First-principles data

amorphous HfO2 film surface with an areal OH density of 6.7/nm², reaction O-H* + MoCl5 → O-MoCl4* + HCl at a full inhibitor layer of acetylacetone (enol) (bound by Hacac + OH* → C5H7O2* + H2O; 3.3 per nm²), 1.19 nm² cell by rev-vdW-DF2//r2SCAN+rVV10 (remark: not checked against measurements; from a constrained structure, not a true saddle; one patch of a glass that a learned potential made) → transition-state energy (relative to the separated reactants) 0.25 eV, shift of the transition-state energy by the inhibitor (inhibited less uninhibited surface, each at its best site) 1.88 eV